Compound  Symmetry  Case  Theory  Result
ZB gallium monoarsenide  -  aluminum substituting for arsenic  the study of a defect in DD-RSH-CAM (with r²SCAN's lattice and size correction)  depth of the defect donor level below the conduction band edge (DD-RSH-CAM functional) 1.20 eV; DD-RSH-CAM acceptor transition level of the defect relative to the valence band maximum 0.71 eV; deepest defect level from the nearest band edge (DD-RSH-CAM) 0.71 eV
Sc5N4  C2/m  -  r²SCAN  mass density 4.04 g/cm³; cohesion energy 6.32 eV atom⁻¹; density of states at the Fermi energy 0.223 per eV per atom
L12 Pt3Sn (110) surface  Pm-3m  -  r²SCAN+rVV10  specific surface energy 2.01 J/m2
orthorhombic cobalt monophosphide  -  -  r²SCAN  largest atomic magnetic moment 0.31 Bohr magnetons; spontaneous magnetization 0.15 T; unsigned degree of spin polarisation at EF 53 %; energy gain of the FM state over the most stable alternative spin configuration 7 meV per magnetic atom